Calculated properties

r2SCAN+rVV10 predicts that one HF molecule in porous OSG low-k dielectric (SiCOH) with Si:CH3 = 3:2 (represented by Si₂₇C₁₈O₄₅H₅₄) (at one cell's bottleneck, centred 2.56 Å from the nearest atom of the undisturbed glass, closest contact H to H 1.92 Å, at the transition state) (remark: the glass is a bond-switching model; a lower path may be missing) has a molecular Bader charge of -0.02 e, an intramolecular bond distance of 0.935 Å, a maximum displacement d_max of any glass atom of 0.22 Å and a glass deformation energy E_def of 0.03 eV.
r2SCAN+rVV10 gives one H2O molecule in amorphous SiO₂ network (at one cell's bottleneck, centred 1.96 Å from the nearest atom of the undisturbed glass, closest contact O to Si 2.01 Å, at the transition state) (remark: a learned potential made the glass; what the saddle joins is unconfirmed; the barrier is only a lower bound for its path) a molecular Bader charge of 0.03 e, a maximum intramolecular bond distance of 0.969 Å, a maximum displacement d_max of any glass atom of 0.39 Å and a glass deformation energy E_def of 1.21 eV.